When hexagonal ScTi3Bi2P2 (P-6m2, no. 187) (P3m1 order with 28% unlike pairs) is calculated with PET-OMAD-S (machine-learned potential), the bulk modulus is 98 GPa.
We ran PBEsol on NaCaLaBr6 (P3) (on the lattice of NaPbLaBr6) and found that its bulk modulus is 31 GPa.
When orthorhombic Ir3PdNi4 (Pmm2, no. 25) is calculated with PET-OMat-S (machine-learned potential), the bulk modulus is 230 GPa.
We ran PET-MAD-S 1.6 (machine-learned potential) on Na2LaInSe4 (P2/m) (on the lattice of Na2LaBiSe4) and found that its bulk modulus is 31 GPa.
When HfNb4 (C2/m) is calculated with HSEsol, the bulk modulus is 167 GPa.
We ran SevenNet-0 (machine-learned potential) on monoclinic SnPbGe3Si (Cc, no. 9) and found that its bulk modulus is 49 GPa.
When tetragonal Ca4Mn4P4CN3 (I4mm, no. 107) is calculated with PBEsol, the bulk modulus is 128 GPa.
When Cs2YScSe4 (P-3m1) (on the lattice of Cs2YScS4) is calculated with r2SCAN, the bulk modulus is 65 GPa.
When hexagonal Sr2AuCuP2 (P-6m2, no. 187) (on the lattice of Sr2NiCuP2) is calculated with PBEsol, the bulk modulus is 112 GPa.
We ran PBEsol on orthorhombic PdCoAuIn (Pmmm, no. 47) and found that its bulk modulus is 164 GPa.
We ran r2SCAN on Zr3NbIn2C2 (P3m1) and found that its bulk modulus is 132 GPa.
When tetragonal AgAlSiSe4 (I-4, no. 82) is calculated with SevenNet-0 (machine-learned potential), the bulk modulus is 33 GPa.
When orthorhombic Ba3GeAlSn2 (Imm2, no. 44) is calculated with PBEsol, the bulk modulus is 35 GPa.
We ran SevenNet-0 (machine-learned potential) on tetragonal YSc2InAs (P4/mmm, no. 123) and found that its bulk modulus is 64 GPa.
When VZr2NbO8 (Cmm2) is calculated with PET-OMat-S (machine-learned potential), the bulk modulus is 189 GPa.
When rhombohedral TiSHI (R3m, no. 160) is calculated with SevenNet-l3i5+D3(BJ) (machine-learned potential), the bulk modulus is 71 GPa.
We ran PBEsol on cubic Cr6InP (Pm-3, no. 200) and found that its bulk modulus is 208 GPa.
When orthorhombic TiFe2Si3 (Cmmm, no. 65) is calculated with PET-OMat-S (machine-learned potential), the bulk modulus is 165 GPa.
When tetragonal B2AsP (P-4m2, no. 115) is calculated with MACE-MPA-0 (machine-learned potential), the bulk modulus is 166 GPa.
When cubic ordered Ga0.5Al0.5Ni (Fm-3m, no. 225) is calculated with r2SCAN, the bulk modulus is 176 GPa.
We ran PET-MAD-S 1.6+D3(BJ) (machine-learned potential) on trigonal HgB2C8N8 (P-3m1, no. 164) and found that its bulk modulus is 13 GPa.
We ran r2SCAN on rhombohedral Mg2LaSbO6 (R3, no. 146) and found that its bulk modulus is 129 GPa.
We ran PBEsol on Zr8W (I4/mmm) and found that its bulk modulus is 98 GPa.
We ran HSE06 on orthorhombic RbKLi2Cd2Te4 (C222, no. 21) and found that its bulk modulus is 19 GPa.